Calculated properties

Calculations on an isolated neutral Ag–Ba atom pair (lowest electronic state found, head-on collision, vs. center-of-mass energy) with scalar-relativistic r²SCAN (remark: not checked against measurements) yield a classical turning point at 1000 eV of 0.729 Å and a classical turning point at 3000 eV of 0.527 Å. With HSE06 on r²SCAN geometries, we obtain for a Zn atom (neighbours O at 1.91, 1.91 and 1.99 Å; nearest metal Zn at 2.91 Å; 3.92 Å from the defect) at an O vacancy (charge +2; the missing O was bonded to 2 In, 1 Ga and 1 Zn; nearest metals In at 1.9 Å, Zn at 2.0 Å, Ga at 2.4 Å, In at 2.6 Å and Zn at 3.2 Å) in amorphous mixed oxide of indium, gallium and zinc in the atomic proportions 1:1:4 (remark: such values missed their lab check; a learned potential made the glass) a ⁶⁷Zn C_Q of 44.5 MHz and an electric-field-gradient (EFG) asymmetry η of 0.55. Calculations on the reaction cyclo[CH(SiI)CHCHCHCH]* → cyclo[CH(Si)CHCHCHCH]* + I* on Si-terminated C54-TiSi2(111) with harmonic transition-state theory on RPBE//rev-vdW-DF2 (remark: no saddle, as the path falls straight to the products) yield a log10(k$_1$/s⁻¹), forward step, T = 200 °C of 3.8, a log10(k$_1$/s⁻¹), forward step, T = 300 °C of 4.9, a log10(k$_1$/s⁻¹), forward step, T = 400 °C of 5.8 and a log10 of the reverse rate constant in s⁻¹ at 300 °C, per site at unit coverages of 7.0. With PBEsol + Landauer transport, we obtain for O at an asymmetric GB (Σ75, 52.2°, (3 $\bar{4}$ 0)/(2 $\bar{1}$1 10)) in NiAl (CsCl prototype) (lowest-energy configuration found, 3.25 solute atoms/nm²) (remark: the same calculation in r2SCAN missed its lab check on pure metals' clean boundaries; includes any change in the boundary's own structure; a lower structure may exist; may depend on the cell's size; may not be converged) a change in specific resistance relative to the clean grain boundary of 0.277 fΩ m². Calculations on O trapped at a vacancy in Nb [Im$\bar{3}$m] (O coordinated by 5 Nb) with DFT-r2SCAN (remark: not checked against measurements) yield a binding energy of interstitial oxygen to the vacancy excluding ZPE (positive for attraction) of 0.75 eV and a ZPE-corrected binding energy of interstitial oxygen to the vacancy (positive for attraction) of 0.75 eV. Calculations on the BCl$_3$ + SiH$_3$N(CH$_3$)$_2$ → BCl$_2$N(CH$_3$)$_2$ + SiH$_3$Cl TS (ligand exchange, gas phase) (via the spin-singlet route) with ωB97X-D3(BJ) yield a d(B–Cl) of the breaking bond of 2.14 Å, a Mayer bond order (MBO) of the B–Cl bond being broken of 0.57, a d(Si–N) of the breaking bond of 2.17 Å, a Mayer bond order (MBO) of the Si–N bond being broken of 0.46, a length of the developing boron–nitrogen bond of 1.51 Å and a Mayer bond order of the developing boron–nitrogen bond of 0.97. With r²SCAN molecular dynamics, we obtain for one impact of a neutral 50 eV Ar atom on bare ($\bar{1}$11)-oriented monoclinic HfO$_2$ surface (incident along the normal, aimed at a point 0.1 Å from the highest atom, which is O, on a line that passes 0.10 Å from O at the top and 1.82 Å from Hf 0.9 Å below the top, slab at 0 K) (remark: not checked against measurements; one trajectory, not a mean) a number of the slab's bonds left broken (between the atoms that remain, after relaxing) of 3 and a number of new bonds in the slab (between the atoms that remain, after relaxing) of 4. With DD-RSH-CAM, we obtain for Au in an interstitial position in alpha-Si$_3$N$_4$ (remark: a lower state may be missing; this method missed its lab check on levels) a ZPL (h⁺ capture at q = 0) of 4.46 eV, a Franck–Condon relaxation energy on hole trapping by the 0 charge state of 0.84 eV, an average phonon energy for hole capture in charge state 0 of 77 meV, a lower limit of the Huang-Rhys parameter for hole capture at q = 0 of 10.9, a classical energy barrier for hole capture by multiphonon emission at charge 0 of 3.90 eV and an E$_{em}$ (radiative h⁺ capture, initial charge 0) of 3.62 eV.